First-principles data

Sc2O2S (space group P-3m1) (at T = 300 K) was studied in r2SCAN, where its intragranular κ_lat along the a axis (grain size 100 nm) equals 12 W/m-K, its b-axis κph within one 100 nm crystallite equals 12 W/m-K and its grain-interior phonon thermal conductivity parallel to c at 100 nm grain size equals 7.6 W/m-K. Within r²SCAN+U, NaUO3 (space group Pnma) (at 300 K) is found to have an intragranular κ_lat along the a axis (grain size 100 nm) of 3.0 W/m-K, a b-axis κph within one 100 nm crystallite of 3.2 W/m-K and a grain-interior phonon thermal conductivity parallel to c at 100 nm grain size of 3.0 W/m-K. SrCa2Te3 (space group Immm) (at T = 300 K) was studied in r²SCAN+rVV10, where its intragranular κ_lat along the a axis (grain size 100 nm) equals 4.1 W/m-K, its b-axis κph within one 100 nm crystallite equals 5.0 W/m-K and its grain-interior phonon thermal conductivity parallel to c at 100 nm grain size equals 3.4 W/m-K. Within r2SCAN, Mg2ZnN2 (space group I4/mmm) (at T = 600 K) is found to have an intragranular κ_lat along the a axis (grain size 100 nm) of 5.8 W/m-K, a b-axis κph within one 100 nm crystallite of 5.8 W/m-K and a grain-interior phonon thermal conductivity parallel to c at 100 nm grain size of 6.8 W/m-K.